Calculated properties

Formula & Symmetry & Functional & Remark & Lowest ω$_{opt}$(Γ) (< 0 if imaginary) [cm^-1] \\
\hline
cobalt metaphosphate & P$\bar{3}$1m & PBEsol & not the ground state & 206.5 \\
ordered Sn$_{0.125}$Ge$_{0.75}$Si$_{0.125}$ & R3m & PBEsol & - & 46.43 \\